Simulation summary

Within LC-ωPBE, FeF4 (Cmmm) (+1.5% uniaxial strain along [100]) (remark: not the ground state) is found to have a theoretical E$_{g}$ of 8.24 eV.
Mg1 Se5 Zn4 (I$\bar{4}$, tetragonal) was studied in DFT-PBEsol, where its static dielectric constant ε$_{0}$ equals 9.6.